Simulation summary

We ran RPBE on PbAs₂O₆ (No. 162) and found that its computed largest spacing between adjacent energy levels near the Fermi level is 2.598 eV and its computed HOMO-LUMO gap is 2.598 eV.

We ran rev-vdW-DF2 on a free-standing 2D crystal of t-barium tetrafluorostannate (1L) and found that its cleavage energy Ecl is 0.23 J m-2.

When InLiO (No. 123) (at a (001) biaxial strain of -1.5%, indices referred to the ordered structure's axes) is calculated with BLYP, the density of states N(E) averaged over approximately EF ± 0.4 eV is 0.164 states/eV per atom.

We ran LDA on a sheet of BiSbS3 (C2/m) (1 layer) and found that its IP is 6.35 eV.

We ran SevenNet-l3i5+D3(BJ) (machine-learned potential) on neutral arsenic on the phosphorus site in Al₄SbPAs₂ (No. 6) (vs. pure elements, 32 atoms/cell) and found that its E_form is 0.25 eV.

We ran GGA-PBEsol on the (11-20) surface of ZnGaPS (R3m) (5.7 Å film) and found that its average distance from each atom to its closest neighbor is 2.300 Å, its geometric slab thickness excluding atomic radii is 4.303 Å and its smallest interatomic separation is 2.267 Å.

We ran GGA-PBE on P substituting for Te in MgTe (Cmc21) (under +1.5% of biaxial strain in the (10-10) plane, 1 in 16) and found that its substitution energy is 2.12 eV.

When a (001) slab of InScAl₂O₆ (No. 14) (thickness t = 10.3 Å) is calculated with GGA-PBEsol, the IP is 6.97 eV.

We ran PBE0+D3(BJ)-ATM on Ga₄Al₄P₃As₅ (No. 6) and found that its computed largest spacing between adjacent energy levels near the Fermi level is 2.555 eV and its computed HOMO-LUMO gap is 2.555 eV.

We ran r2SCAN+D3(BJ) on an iodine atom occupying a tellurium lattice site (site 2 of 6) in InSb₃Te₆ (No. 160) (on 1 of 24 sublattice sites) and found that its substitution energy is -0.09 eV.

We ran GGA-PBEsol on a carbon atom occupying a nitrogen lattice site in wurtzite aluminum nitride (No. 186) (+0.75% biaxial strain in the (0001) plane, 1/18 doping) and found that its computed largest spacing between adjacent energy levels near the Fermi level is 3.312 eV and its computed HOMO-LUMO gap is 0.161 eV. As measured, undoped AlN (P63mc) has a band gap of 5.9 eV.

We ran r2SCAN+D3(BJ) on Hf12As2S19Se3 (R3) (middle pair) and found that its pair interaction energy E_int (negative values indicate attraction) is -0.112 eV.

We ran LDA on a (100) slab of hafnium germanate (No. 65) (thickness t = 6.5 Å) and found that its EA is 6.59 eV.

We ran LDA on a (001) slab of Ni₂GeSi (No. 11) (thickness t = 17.0 Å) and found that its density of states N(E) averaged over approximately EF ± 0.2 eV is 0.348 states/eV per atom.

We ran HSE06@PBE on the (100) surface of GaAlTeO6 (P-421m) (4.6 Å film) and found that its EA is 5.87 eV.

We ran PET-OMat-S (machine-learned potential) on NiFe₇N₂ (No. 123) and found that its volume per atom is 10.9 Å^3/atom.